DFT results

DFT-r2SCAN run on monoclinic Ba2RuO2Se2 (C2/m), (001) slab, BaSe termination above O finished: surface relaxation Δz of the outer Se atoms (relative to the slab center, outward positive) = 0.01 Å, surface relaxation Δz of the outer Ba atoms (relative to the slab center, outward positive) = -0.09 Å